5-atom Sn cluster supported on α-cristobalite SiO2(101) with a single-silanol density of 4.9 nm⁻² (lowest form found, unreacted with the surface) was studied in DFT (PBEsol) (remark: the same calculation in r2SCAN+rVV10 missed its lab check; the program warned about an electronic state), where its binding energy per atom against free atoms (positive if bound) equals 2.76 eV.

Within r2SCAN with half a core hole, an O atom (neighbours Ga at 1.81 Å (which has 4 O), Zn at 1.86 Å (4 O), In at 2.07 Å (6 O)) in amorphous InGaZnO4 with a low mass density of 5.24 g cm⁻³ (defect-free, quenched sample 1, 1 eV broadening, energy scale calibrated to ZnO's measured peak) (remark: not checked against measurements; a learned potential made the glass) is found to have a peak cross-section of the O K-edge absorption (1st of 2 peaks) of 1.14 Mb and a peak cross-section of the O K-edge absorption (2nd of 2 peaks) of 0.88 Mb.